DFT results

Crystal & Symmetry & Functional & Shortest Bi–Te bond length [Å] & Shortest La–Te bond length [Å] \\
\hline
La3BiTe6 & Cmc21, No. 36 & r2SCAN+rVV10 & 2.94 & 3.18 \\